Calculated properties

SOGGA11-X gives Cs4Ca4SbPAs2 (space group I4mm, No. 107) (remark: doubtful: it includes the strain energy of another functional's geometry) an energy relative to the composition-weighted average of Cs2Ca2PAs and Cs2Ca2SbAs in their P4mm forms of 1.629 meV per atom.